Simulation summary

Crystal; Case; Method; Remark; Result
substitutional Ga on the Si site near the interface of Si3N4 on the polar faces of Al0.25Ga0.75N; 1.7 Å into amorphous Si3N4 from interface 1 (metal-polar Al0.25Ga0.75N(0001)/Si3N4), site bonded to 4 N; HSE06 hybrid DFT; "one site in one model; this method missed its lab check; includes rebonding"; "vertical level above valence band of Al0.25Ga0.75N (charge 0 to -1) 2.13 eV; relaxation energy after the vertical transition (charge 0 to -1) 1.12 eV; mass-weighted displacement ΔQ between the charge states (0/-1) 5.4 amu^½ Å"
near-interface Al vacancy in Al2O3/Al0.25Ga0.75N(0001); 3.4 Å deep in Al0.25Ga0.75N from interface 1, the Ga-polar (0001) face of Al0.25Ga0.75N in contact with Al2O3, 4-fold N coordinated; HSE06 hybrid DFT; "one site in one model; a metastable level; the defect moves or rebonds away from this site; this method missed its lab check; includes rebonding"; "vertical level above valence band of Al0.25Ga0.75N (charge +3 to +2) 2.09 eV; relaxation energy after the vertical transition (charge +3 to +2) 1.19 eV; vertical level above valence band of Al0.25Ga0.75N (charge +2 to +3) 0.00 eV; relaxation energy after the vertical transition (charge +2 to +3) 0.90 eV; mass-weighted displacement ΔQ between the charge states (+3/+2) 6.8 amu^½ Å"